Calculated properties

## baddeleyite-type HfO2, Lu–Si complex (LuHf–SiHf), most favourable atomic arrangement for each defect charge
DFT-r2SCAN results
remark: not checked against measurements
relaxation volume in charge state -1 with the Fermi level at the valence band maximum: 6.6 Å³
relaxation volume (charge state -1, electron reservoir at the CBM): 5.8 Å³
strain derivative of the defect formation energy, dE_f/dε, for biaxial tension in the (001) plane, q = -1, E_F at the VBM: -29 meV/%
dE^f/dε under [100] uniaxial tension, charge state -1, E_F = E_V: -121 meV/%

## GaN, Al–N complex (Al_Ga–N_i), most favourable atomic arrangement for each defect charge
DFT-r2SCAN results
remark: not checked against measurements
V_rel (q = 0): 8.9 Å³
rate of change of formation energy with (001) in-plane biaxial tensile strain at charge 0: -182 meV/%
strain derivative of the defect formation energy for uniaxial stress along [100] (tensile strain positive), charge state 0, minimum over defect orientations: -100 meV/%
strain sensitivity of the defect formation energy under [100] uniaxial tensile stress, signed maximum over orientations (q = 0): -1 meV/%